Simulation summary

aqueous half-reaction [Co(C₃H₄N₂)(H₂O)₅]³⁺ + e⁻ → [Co(C₃H₄N₂)(H₂O)₅]²⁺, ligand, in any protonation state: imidazole / r²SCAN-D4/SMD//B3LYP-D4 with 12 explicit outer waters (remark: the method's mean absolute error on like measurements is 0.30 V; a species may have a lower form) / standard-state reduction potential referenced to SHE: 0.74 V